Calculated properties

Formula & System & Functional & Remark & ΔH_298 with respect to the isolated reactants [kJ mol⁻¹] \\
\hline
pre-addition complex of WO₂Cl₂ with H₂O en route to WO(OH)₂Cl₂ in the gas phase & singlet & ωB97M-V//ωB97X-D3(BJ) & not checked against measurements & -42.4 \\
the product complex of the gas-phase protolysis Ir(acac)(CO)2 + H2O2 → Ir(OOH)(CO)2 + Hacac & singlet; Hacac: acetylacetone (enol), acac: acetylacetonate & r2SCAN-D4//ωB97X-D3(BJ) & not checked against measurements & 20.4 \\
entrance-channel complex of the gas-phase HfI₄ + C₆H₅OH → Hf(OC₆H₅)I₃ + HI reaction & singlet; second reactant: a molecular model of a phenolic hydroxyl; surface modeled: an oxidised carbon mask, or a resist & PW6B95-D3(BJ)//ωB97X-D3(BJ) & not checked against measurements & -51.6 \\
reactant complex of the gas-phase reaction Ru(C2H5)Cp(CO)2 + Si(O)(OSiH3)3 → Ru(C2H4)Cp(CO)2 + Si(OH)(OSiH3)3 & doublet; second reactant: a molecular model of a non-bridging oxygen, which is an Si-O radical; surface modeled: silica & PW6B95-D3(BJ)//ωB97X-D3(BJ) & not checked against measurements & -110.7 \\
reactant complex (RC) for the abstraction MoO₂I₂(g) + SiCl₃(g) → MoO₂I(g) + SiCl₃I(g) & doublet & PBE0-D3(BJ)//ωB97X-D3(BJ) & not checked against measurements & -29.0 \\
intermediate complex in the gas-phase insertion reaction of ZrF₄ with SiCl₂ forming Zr(SiCl₂F)F₃ & singlet, with both the old and the new bonds & PW6B95-D3(BJ)//ωB97X-D3(BJ) & not checked against measurements & -97.4 \\
intermediate on the gas-phase potential energy surface for RhCl(PF₃)₂ + SiH₂Cl₂ → Rh(SiHCl₂)(PF₃)₂ + HCl & singlet, whose only reacting bonds are the old Rh-Cl and the new Rh-Si & r2SCAN-D4//ωB97X-D3(BJ) & not checked against measurements & -104.4 \\
product complex of the gas-phase reaction Hf(N(CH3)2)3Cp + Si(OH)(NH2)3 → Hf(OSi(NH2)3)(N(CH3)2)3 + CpH & singlet; second reactant: a molecular model of a silanol on nitride; surface modeled: silicon nitride & ωB97M-V//ωB97X-D3(BJ) & not checked against measurements & -45.9 \\
reactant complex of the gas-phase reaction Hf(CH3O)(MeCp)2(CH3) + SiH3NHSiH3 → Hf(N(SiH3)2)(CH3O)(MeCp)2 + CH4 & singlet; second reactant: a molecular model of an imide bridge; surface modeled: silicon nitride & r2SCAN-D4//ωB97X-D3(BJ) & not checked against measurements & -29.2 \\
the reactant complex of the gas-phase oxidative addition Ru(CH3)Cp(CO) + NH3 → RuH(CH3)(NH2)Cp(CO) & singlet & PW6B95-D3(BJ)//ωB97X-D3(BJ) & not checked against measurements & -106.6 \\
precursor complex for the gas-phase IrF₆ + SiCl₂ → Ir(SiCl₂F)F₅ insertion & quartet & ωB97M-V//ωB97X-D3(BJ) & not checked against measurements; strong spin-orbit coupling is left out & -230.8 \\
the reactant complex of the gas-phase ligand exchange Ni(CH2CHCH2)Cp + Al(CH3)3 → Ni(CH2CHCH2)(CH3) + Al(CH3)2Cp & singlet & PBE0-D3(BJ)//ωB97X-D3(BJ) & not checked against measurements & -26.6 \\
pre-reactive complex for the oxidative addition reaction Ru(CO)₄ + CH₃CH₂I → Ru(C₂H₅)I(CO)₄ in the gas phase & singlet & r2SCAN-D4//ωB97X-D3(BJ) & not checked against measurements & -74.2 \\
intermediate of the gas-phase ligand exchange Ru(Me-amd)2(CO)2 + BH3 → RuH(Me-amd)(CO)2 + BH2N(C(CH3)(NCH3))(CH3) & singlet, with both the old and the new bonds; Me-amd: N,N'-dimethylacetamidinate & PBE0-D3(BJ)//ωB97X-D3(BJ) & not checked against measurements & -205.9 \\
product-complex minimum on the gas-phase potential energy surface for SiCl₃(CH₂CH₂CH₃) + Si(CH₃)(OSiH₃)₃ → SiCl₂(CH₃)(CH₂CH₂CH₃) + SiCl(OSiH₃)₃ & singlet; second reactant: a molecular model of a methyl; surface modeled: a low-k organosilicate & ωB97M-V//ωB97X-D3(BJ) & not checked against measurements & -29.5 \\
an intermediate of the gas-phase ligand exchange MoF6 + TiCl4 → MoClF5 + TiCl3F & singlet, with both the old and the new bonds & r2SCAN-D4//ωB97X-D3(BJ) & not checked against measurements & 36.2 \\
product complex of the gas-phase reaction HfCp2Cl2 + SiF(OH)(OSiH3)2 → Hf(OSiF(OSiH3)2)CpCl2 + CpH & singlet; second reactant: a molecular model of a silanol beside a fluoride; surface modeled: silica & ωB97M-V//ωB97X-D3(BJ) & not checked against measurements & -51.1 \\
reactant complex (RC) for the abstraction MoI₄(g) + SiH₃(g) → MoI₃(g) + SiH₃I(g) & quartet & r2SCAN-D4//ωB97X-D3(BJ) & not checked against measurements & -62.7 \\
intermediate of the gas-phase reaction HfI4 + HOSiH2OSiH2OH → Hf(OSiH2OSiH2OH)I3 + HI & singlet, whose only reacting bonds are the old Hf-I and the old H-O and the new Hf-O and the new H-O; path: proton relay through the neighboring OH; second reactant: a molecular model of a pair of neighbouring silanols; surface modeled: silica & PBE0-D3(BJ)//ωB97X-D3(BJ) & not checked against measurements & -62.1 \\
reactant complex of the gas-phase oxidative addition Ru(chd)(CO)2 + HI → RuH(chd)I(CO)2 & singlet; chd: 1,3-cyclohexadiene & PW6B95-D3(BJ)//ωB97X-D3(BJ) & not checked against measurements & -59.7 \\
product complex of the gas-phase reaction Ti(N(CH3)2)4 + C6H5OH → Ti(OC6H5)(N(CH3)2)3 + HN(CH3)2 & singlet; second reactant: a molecular model of a phenolic hydroxyl; surface modeled: an oxidised carbon mask, or a resist & PBE0-D3(BJ)//ωB97X-D3(BJ) & not checked against measurements & -111.3 \\
entrance-channel complex of the gas-phase HN(CH₃)₂ + Si(O)(OSiH₃)₃ → CH₃NHCH₂ + Si(OH)(OSiH₃)₃ reaction & doublet; second reactant: a molecular model of a non-bridging oxygen, which is an Si-O radical; surface modeled: silica & ωB97M-V//ωB97X-D3(BJ) & not checked against measurements & -74.2 \\
pre-reactive complex for the oxidative addition reaction Ni(PF₃)₃ + H₂O → NiH(OH)(PF₃)₃ in the gas phase & singlet & r2SCAN-D4//ωB97X-D3(BJ) & not checked against measurements & -62.8 \\
product complex of the gas-phase silylation Co(tmeda)Cl2 + SiH4 → Co(tmeda)(SiH3)Cl + HCl & quartet; tmeda: tetramethylethylenediamine & PBE0-D3(BJ)//ωB97X-D3(BJ) & not checked against measurements & 104.2 \\
the reactant complex of the gas-phase reaction Ru(cyclo[CHCHCHCHN])(EtCp) + Si(NH2)4 → Ru(EtCp)(NH2) + Si(NH2)3(cyclo[NCHCHCHCH]) & singlet; second reactant: a molecular model of an amino group; surface modeled: silicon nitride & ωB97M-V//ωB97X-D3(BJ) & not checked against measurements & -27.8 \\
reactant complex (RC) for the abstraction NiCl₂(g) + CH₃(g) → NiCl(g) + CH₃Cl(g) & doublet & PW6B95-D3(BJ)//ωB97X-D3(BJ) & not checked against measurements; spin-contaminated & -116.0 \\
prereaction adduct in the vapor-phase silylation RhCl₃ + SiH₄ → Rh(SiH₃)Cl₂ + HCl & singlet & PW6B95-D3(BJ)//ωB97X-D3(BJ) & not checked against measurements; a ground state's spin is unsure & -70.3 \\
encounter complex in the gas-phase protolytic reaction of Ga(CH₃)₃ with HCOOH yielding Ga(HCOO)(CH₃)₂ and CH₄ & singlet & PW6B95-D3(BJ)//ωB97X-D3(BJ) & not checked against measurements & -43.8 \\
the product complex of the gas-phase ligand exchange TaI5 + Al(C2H5)3 → Ta(C2H5)I4 + Al(C2H5)2I & singlet & ωB97M-V//ωB97X-D3(BJ) & not checked against measurements & -123.0 \\
reactant complex of the gas-phase ligand exchange Pt(MeCp)(CH3)3 + BCl3 → Pt(MeCp)(CH3)2Cl + BCl2CH3 & singlet & r2SCAN-D4//ωB97X-D3(BJ) & not checked against measurements & -56.1 \\
product complex of the gas-phase ligand exchange Al(CH3)2Cl + AlCl3 → Al(CH3)Cl2 + Al(CH3)Cl2 & singlet & PW6B95-D3(BJ)//ωB97X-D3(BJ) & not checked against measurements & -150.1 \\
post-reactive complex in the gas-phase abstraction reaction of MoO₂Cl₂ with SiH₃ to give MoO₂Cl and SiH₃Cl & doublet & ωB97M-V//ωB97X-D3(BJ) & not checked against measurements & -118.1 \\